Calculated properties

With HSE06, we obtain for ordered Cs1.5KLi0.5Bi in R-3m a bulk elastic modulus of 11 GPa.

With HSE06, we obtain for the Pd2Au2Al (110) surface in I4/mmm (film thickness 8.2 Å) an electronic DOS in a window of about ±0.2 eV centered on the Fermi energy of 0.201 states/eV per atom.